Simulation summary

When a-Ti₀.₃₃(Si,Ge)0.67/Si₀.₅Ge₀.₅ contact sample no. 3 with As_Ge at film site no. 5 (3 Ti + 2 Si coordination) is calculated with HSE06 with spin–orbit coupling, the segregation energy from the bulk is -1.33 eV and the shift of the electron barrier is 0.02 eV.
When P_Si at the a-Ti₀.₃₃Si₀.₆₇/Si contact (plane 1, site 1, 4 Si neighbours, sample 3) is calculated with r2SCAN (our DFT code, unrelaxed, k points: 2), the segregation energy from the bulk is -0.49 eV and the shift of the electron barrier is -0.414 eV.
When interstitial Sn in the amorphous film of an a-Ti₀.₃₃Si₀.₆₇/Si contact (site 1, 2 Ti and 8 Si neighbors, sample 1) is calculated with r2SCAN (our DFT code, on VASP's structure, spin orbit: False), the segregation energy from the bulk is 1.25 eV and the shift of the electron barrier is -0.093 eV.
When a substitutional boron impurity at the amorphous-Ti₀.₅₀Si₀.₅₀-on-Si contact (sample 7, atomic plane 2, Si site 4, first shell of 1 Ti and 4 Si) is calculated with r2SCAN (our DFT code, unrelaxed, k points: 4), the segregation energy from the bulk is -0.28 eV and the shift of the electron barrier is 0.201 eV.
We ran HSE06 (VASP, unrelaxed, k points: 2) on Ga for Ge in the film (site 6, with 3 Ti, 1 Ge and 2 Si as neighbours) at a contact of amorphous Ti0.33(Si,Ge)0.67 on Si0.5Ge0.5, sample 3 and found that its segregation energy from the bulk is -0.78 eV and its shift of the electron barrier is 0.048 eV.
We ran HSE06 with spin–orbit coupling on a substitutional arsenic impurity at the amorphous-Ti₀.₅₀Si₀.₅₀-on-Si contact (sample 26, atomic plane 2, Si site 2, first shell of 1 Ti and 4 Si) and found that its segregation energy from the bulk is -0.55 eV and its shift of the electron barrier is -0.106 eV.
When In for Si in plane 2 (site 1, with 4 Si as neighbours) at a contact of amorphous Ti0.33Si0.67 on Si, sample 2 is calculated with r2SCAN (our DFT code, unrelaxed, k points: 2, spin orbit: False), the segregation energy from the bulk is -0.05 eV and the shift of the electron barrier is 0.348 eV.
When Al for Si in plane 1 (site 3, with 4 Ti and 2 Si as neighbours) at a contact of amorphous Ti0.50Si0.50 on Si, sample 6 is calculated with HSE06 with spin–orbit coupling, the segregation energy from the bulk is -1.14 eV and the shift of the electron barrier is 0.100 eV.
We ran HSE06 with spin–orbit coupling on substitutional B on Si site 2 (2 Ge and 2 Si neighbors) in layer 3 of the a-Ti₀.₆₂(Si,Ge)0.38/Si₀.₅Ge₀.₅ interface (sample 1) and found that its segregation energy from the bulk is -0.45 eV and its shift of the electron barrier is 0.510 eV.
We ran r2SCAN (VASP, relaxed, k points: 4) on P in a void of the film (site 1, with 1 Ti, 2 Ge and 4 Si as neighbours) at a contact of amorphous Ti0.50(Si,Ge)0.50 on Si0.5Ge0.5, sample 14 and found that its segregation energy from the bulk is 0.96 eV, its shift of the electron barrier is -0.015 eV and its volume added by the dopant is 11.8 Å³.
When S replacing Si in atomic layer 4 of the interface between amorphous Ti₀.₅₀(Si,Ge)0.50 and Si₀.₅Ge₀.₅ (site 3, coordinated to 2 Ge and 2 Si, wide sample 6) is calculated with HSE06 with spin–orbit coupling, the segregation energy from the bulk is -0.75 eV and the shift of the electron barrier is -0.617 eV.
We ran HSE06 with spin–orbit coupling on Ga_Si at the a-Ti₀.₅₀Si₀.₅₀/Si contact (plane 3, site 1, 4 Si neighbours, sample 2) and found that its segregation energy from the bulk is -1.31 eV and its shift of the electron barrier is 0.256 eV.
When Sb_Si at the a-Pt₀.₅₀Si₀.₅₀/Si contact (plane 2, site 1, 4 Si neighbours, sample 1) is calculated with HSE06 with spin–orbit coupling, the segregation energy from the bulk is -0.85 eV and the shift of the electron barrier is -0.580 eV.
When Sb for Ge in plane 3 (site 4, with 1 Ti, 1 Ge and 3 Si as neighbours) at a contact of amorphous Ti0.33(Si,Ge)0.67 on Si0.5Ge0.5, sample 4 is calculated with r2SCAN (VASP, relaxed), the segregation energy from the bulk is -0.39 eV, the shift of the electron barrier is -0.211 eV and the volume added by the dopant is 4.55 Å³.
We ran HSE06 with spin–orbit coupling on Sb_Si at the a-Ti₀.₅₀Si₀.₅₀/Si contact (plane 5, site 4, 4 Si neighbours, sample 14) and found that its segregation energy from the bulk is -0.49 eV and its shift of the electron barrier is -0.790 eV.
We ran r2SCAN (VASP, relaxed) on the Al-for-Si substitution on the amorphous side of the Ti₀.₆₂(Si,Ge)0.38/Si₀.₅Ge₀.₅ junction (sample 4, site 4, local environment: 6 Ti, 2 Ge, 2 Si) and found that its segregation energy from the bulk is -0.22 eV, its shift of the electron barrier is 0.000 eV and its volume added by the dopant is 1.81 Å³.
When substitutional C on Si site 11 (7 Ti and 2 Si neighbors) in the film of the amorphous Ti₀.₅₀Si₀.₅₀/Si contact (sample 7) is calculated with r2SCAN (VASP, relaxed, k points: 4), the segregation energy from the bulk is -0.45 eV, the shift of the electron barrier is 0.05 eV and the volume added by the dopant is -1.53 Å³.
We ran r2SCAN (our DFT code, on VASP's structure, cells: 2) on Se for Ge in plane 5 (site 3, with 1 Ge and 3 Si as neighbours) at a contact of amorphous Ti0.33(Si,Ge)0.67 on Si0.5Ge0.5, sample 4 and found that its segregation energy from the bulk is -0.23 eV and its shift of the electron barrier is -0.624 eV.